Within r²SCAN molecular dynamics, one impact of a neutral 25 eV Ar atom on partially Br-substituted H–Si(111), one H per top Si atom before 5.2 H→Br exchanges per nm² (θ$_i$ = 0°, b = 0.73 Å from Br at +2.2 Å and 0.72 Å from Si at 0 Å relative to the top, T$_{slab}$ = 0 K) (remark: one trajectory, not a mean) is found to have a maximum depth d$_{max}$ of Ar below the topmost host atom (negative above it) of -3.29 Å, a shortest distance reached between the projectile and any bromine atom of 1.64 Å, a largest kinetic energy acquired by a recoiling Si atom of the target of 4.23 eV, a largest kinetic energy acquired by a recoiling H atom of the target of 0.04 eV and a largest kinetic energy acquired by a recoiling Br atom of the target of 11.49 eV.

One impact of a neutral 50 eV Ar atom on clean Si$_{0.5}$Ge$_{0.5}$(100)-p(2×2) surface with buckled dimers (normal incidence, aimed 0.1 Å from the middle of the widest gap between the top atoms, path passing 0.51 Å from Ge 2.9 Å below the top and 1.52 Å from Ge 4.3 Å below the top, slab at 0 K) was studied in r²SCAN molecular dynamics (remark: the slab is thin for this impact; one trajectory, not a mean), where its maximum depth d$_{max}$ of Ar below the topmost host atom (negative above it) equals 2.03 Å.

One impact of a neutral 35 eV Ar atom on GaN(0001) with three Cl for every four top Ga atoms (incident along the surface normal, on a trajectory passing 1.42 Å from the Cl atom 1.8 Å above the top and 0.16 Å from the Ga atom 0.1 Å below the top, substrate at 0 K) was studied in PBEsol molecular dynamics (remark: not checked against measurements; one trajectory, not a mean), where its maximum depth d$_{max}$ of Ar below the topmost host atom (negative above it) equals -0.92 Å and its largest recoil energy over all atoms of the slab equals 7.73 eV.